Li2CdGe(110) surface (#225), 4.5 Å film / r2SCAN+rVV10 (remark: doubtful: it includes the strain energy of another functional's geometry) / γ_surf 0.60 J m-2
anorpiment (As2S3) (P-1) / MS-B86bl / calculated largest energy gap near the Fermi level 1.939 eV / calculated E_gap (HOMO-LUMO) 1.939 eV; vs expt.: As2S3 (amorphous): optical gap = 2.27 eV
MgHfAs2 (R-3m), (11-20) surface, 7.6 Å film / HSE / E_vac − E_VBM 4.79 eV
TiMnIrZn, film with its surfaces parallel to the (110) planes, about 8 Å thick, with Zr for the outermost Ti / GGA-PBEsol / WF 4.36 eV
HfPd2Cu (Pmmn), Ti substituting for Hf, 1 in 8 / HSE / electronic DOS in a window of about ±0.4 eV centered on the Fermi energy 0.335 states/eV per atom
Al12Si (Im-3), (001) surface, 7.6 Å film / DFT-LDA (remark: doubtful: it includes the strain energy of another functional's geometry) / γ_surf 0.99 J m-2
Mg2ZnO3(010) surface (#40), 11.9 Å film / r²SCAN / E_vac − E_VBM 5.81 eV
Y6P2As3Sb (C2/m) / GGA-PBEsol / vt (polycrystal) 3.085 km/s / θD from elastic constants 353.2 K